DFT results

Ta diffusion along the coincidence interface of Mo(001) with TiN(001), matched at 8:9 surface cells, rotated by 45°, TiN strained by -0.7% and -0.7% by PBEsol (remark: the same calculation in r2SCAN missed its lab check; an idealized interface) -> energy of the segregated solute minus that at its most stable site in bulk Mo -0.40 eV
C diffusing along a symmetric Σ5 (210)[001] tilt boundary in BCC molybdenum by r2SCAN (remark: this method missed its lab check) -> energy of the segregated solute minus that at its most stable site in bulk Mo -2.31 eV